First-principles data

compound; space group; theory; V/N [Å³/atom]
Ti₃LaO₆; P2₁/m, #11; r2SCAN+U; 12.1
Cr₂ScAs₂; P4/nmm, #129; r2SCAN+rVV10; 17.4